{"formula": "rhombohedral I6RbTa", "sg": "R-3m", "xc": "LDA", "remark": "doubtful: the result may owe much to the strain of another method's geometry", "mean electron effective mass [m_e]": 1.66}